{"compound": "ScTlTe3", "space_group": "Cmc21, orthorhombic", "method": "r2SCAN+D3(BJ)", "density [g/cm³]": 6.298, "mean distance to the nearest neighbour [Å]": 2.866, "lattice constant a [Å]": 4.316, "lattice constant b [Å]": 21.69, "lattice constant c [Å]": 7.123, "mean distance from the Tl site to its 4 nearest neighbours [Å]": 2.874}
{"compound": "CsO4Br", "space_group": "F-43m, cubic", "method": "PBEsol+D3(BJ)", "calculated smallest direct gap [eV]": 3.179}